Computed values

According to r2SCAN meta-GGA, Mg₄Ag intermetallic (I4/m) has an interband ε2 (3 eV) of 3.1 and an interband ε2 (5 eV) of 0.68.